Simulation summary

Formula; Space group; Method; Shear modulus [GPa]; Young's modulus [GPa]
La4 Li1 Zn3; I4/mmm; DFT-r2SCAN; 22; 57
Si2 Ta1 Zr2; P4/mbm; DFT-r2SCAN; 116; 282
O6 Tl2 W1; P321; DFT-r2SCAN; 27; 75
Bi16 Cr1 Gd1 Ge14 Te48; P31m; r²SCAN+rVV10; 14; 34
Nb1 Si2 Zr2; P4/mbm; DFT-r2SCAN; 111; 270
Ho1 O4 Pa1; I41/amd; DFT-r2SCAN; 92; 241
Al1 Ca2 Mn1 O5; Ima2; r²SCAN+U; 66; 170
Ag37 Bi2; P-3; DFT-r2SCAN; 22; 61
double perovskite Sr2AlTaO6; Fm-3m; DFT-r2SCAN; 119; 296
ThO(CO3) (thorium oxycarbonate); P-62c; r²SCAN+rVV10; 74; 193
As3 Lu1 Zr2; P63/mmc; DFT-r2SCAN; 69; 171
C4 Sc2 V3; I4/m; DFT-r2SCAN; 144; 346
CaZr2O2; R-3m; DFT-r2SCAN; 95; 236
Ba1 Lu1 Se1 Sn2 Y1; Pmmn; r²SCAN+rVV10; 32; 82
BaCuSb; P63/mmc; DFT-r2SCAN; 33; 80
Co2 Mn1 Sb1; Cmcm; DFT-r2SCAN; 45; 115
Ca3 Mg1 Se4; Pm-3m; r²SCAN+rVV10; 38; 94
Mn1 Ni5; Cmmm; DFT-r2SCAN; 100; 257
Ga6 Ni17 O26; P1; r²SCAN+U; 101; 258
Ag1 O6 V1 W1; P-1; DFT-r2SCAN; 32; 84
Rb2TiO3; Cmcm; DFT-r2SCAN; 28; 71
(C16H17ONSe)(C16H17O2N); P1; r²SCAN+D4; 5; 14
YO (yttrium(II) oxide); P4/nmm; r²SCAN+rVV10; 30; 77
Ru2 Sn1 Ta2 Te1; I-42d; DFT-r2SCAN; 74; 196